Simulation summary

Crystal; Symmetry; Case; Functional; Remark; Result
MoS3SeV; P3m1; Sc dopant on a vanadium site (Sc_{V}), substitution level 1/4; PBE+D3(BJ); -; "electronic density of states near the Fermi level (within about 0.4 eV) 0.378 states/eV per atom; net magnetic moment of the simulation cell (spin only) 0.000 μ_B; largest local magnetic moment (spin contribution) 0.000 μ_B"
MoReS3Te; P3m1; Sb dopant on a Te site (SbTe), substitution level 1/4; rev-vdW-DF2; doubtful: it includes the strain energy of another functional's geometry; ΔE_sub -0.23 eV